ordered Hf0.5Zr0.5STe in P-3m1 by r2SCAN+rVV10 -> formation energy -1.39 eV/atom
TlPbBr3 in R3c by BEEF-vdW -> formation energy -1.12 eV/atom